PW91 gives ordered Hf1.5Zr1.5Al3C5 in P3m1, No. 156 (at 10 gigapascals) an electronic DOS in a window of about ±0.4 eV centered on the Fermi energy of 0.087 states/eV per atom.
r2SCAN predicts that TiPtNi2Si8 in Cmmm has an electronic DOS in a window of about ±0.4 eV centered on the Fermi energy of 0.382 states/eV per atom.
r2SCAN+D3(BJ) gives ordered W0.25Mo0.75Se0.25Te1.75 in Pm, No. 6 an electronic DOS in a window of about ±0.4 eV centered on the Fermi energy of 0.269 states/eV per atom.
PBE gives Hf2TaSiO8 in P-4m2, No. 115 (at 1.5 gigapascals) an electronic DOS in a window of about ±0.4 eV centered on the Fermi energy of 0.211 states/eV per atom.
SCAN gives Re2MoO9 in P-3m1, No. 164 an electronic DOS in a window of about ±0.4 eV centered on the Fermi energy of 0.181 states/eV per atom.
PBEsol predicts that MnFe2Ni9 in P4/mmm, No. 123 (biaxially strained by +1% in the (001) plane) has an electronic DOS in a window of about ±0.4 eV centered on the Fermi energy of 0.852 states/eV per atom, a spin polarization P close to the Fermi level of -35.10 %, a highest spin magnetic moment among all atomic sites of 3.238 Bohr magnetons, a total energy per atom referenced to zero strain of 1.727 meV/atom and a mean in-plane stress (negative in compression) of 2.567 GPa.
PW91 gives CsW2S6 in Fd-3m (remark: doubtful) an electronic DOS in a window of about ±0.4 eV centered on the Fermi energy of 0.472 states/eV per atom.
PBE+D3(BJ) gives W2MoVS8 in Pmm2 (+0.75% biaxial strain in the (010) plane) an electronic DOS in a window of about ±0.4 eV centered on the Fermi energy of 0.235 states/eV per atom, a total energy per atom referenced to zero strain of 1.560 meV/atom and a mean in-plane stress (negative in compression) of 2.040 GPa.
PBE+D3(BJ) gives TaWSSe3 in Pm, No. 6 (uniaxially strained by +1.5% along [100]) an electronic DOS in a window of about ±0.4 eV centered on the Fermi energy of 0.346 states/eV per atom, a total energy per atom referenced to zero strain of 1.943 meV/atom and a longitudinal stress in uniaxial tension (+) or compression (−) of 2.353 GPa.
rSCAN predicts that Ta5NbRu6 in C2/m, No. 12 has an electronic DOS in a window of about ±0.4 eV centered on the Fermi energy of 0.775 states/eV per atom.
PBEsol predicts that Ru4RhCoAl6 in P4mm, No. 99 (biaxially strained by +2.25% in the (001) plane) (remark: doubtful) has an electronic DOS in a window of about ±0.4 eV centered on the Fermi energy of 0.578 states/eV per atom.
LDA predicts that Ga6N3AsP2 in P31m has an electronic DOS in a window of about ±0.4 eV centered on the Fermi energy of 0.095 states/eV per atom.
RPBE gives TiNb3O8 in Immm, No. 71 (-3% (001) biaxial strain, out-of-plane dimension fixed) an electronic DOS in a window of about ±0.4 eV centered on the Fermi energy of 0.345 states/eV per atom.
PBE gives KLuAg8Sb4 in C2/m (at 4.5 GPa) an electronic DOS in a window of about ±0.4 eV centered on the Fermi energy of 0.198 states/eV per atom.
LDA predicts that ordered Hf0.125Ti0.875N in P2/m, No. 10 (biaxially strained by -0.5% in the (100) plane) has an electronic DOS in a window of about ±0.4 eV centered on the Fermi energy of 0.380 states/eV per atom, a total energy per atom referenced to zero strain of 0.997 meV/atom and a mean in-plane stress (negative in compression) of -3.341 GPa.
PBE+D3(BJ) gives Ta2WMoS8 in Pmm2 (+0.8% uniaxial strain along [100]) an electronic DOS in a window of about ±0.4 eV centered on the Fermi energy of 0.410 states/eV per atom, a total energy per atom referenced to zero strain of 0.692 meV/atom and a longitudinal stress in uniaxial tension (+) or compression (−) of 1.634 GPa.